Calculated properties

When the band of the antisymmetric Mo-Cl stretch of Cl bonded to Mo (the lower in wavenumber of 2 such; one mode per cell) at the reacting site before the step O-MoCl4* + NH3 → O-MoCl3(NH2)* + HCl (earlier: MoCl5 binds at O-H and loses Cl as HCl) on α-cristobalite SiO2(101) slab bearing 4.9 single silanols (≡Si-OH) per square nanometer of surface (in-plane cell area of 1.6 nm²) is calculated with r²SCAN+rVV10 (remark: not checked against measurements; less sure, as it couples to atoms that were held), the out-of-plane IR intensity per cell is 6.4 km/mol. When a Ga atom (with a share of the trapped electrons; neighbours O at 1.93, 1.94 and 2.00 Å; nearest metal In at 2.63 Å; 1.86 Å from the defect) at an O vacancy (charge 0; the missing O was bonded to 1 In and 2 Ga; nearest metals Ga at 1.9 Å, In at 2.2 Å, Ga at 3.0 Å, In at 3.0 Å and Zn at 3.5 Å) in InGaZnO4 (amorphous) is calculated with HSE06 ΔSCF on r²SCAN geometries (remark: not checked against measurements; a learned potential made the glass; includes a lasting rearrangement of the glass), the core-electron binding energy shift ΔCEBE of Ga 2p from the Ga mean in the defect-free film is -0.16 eV.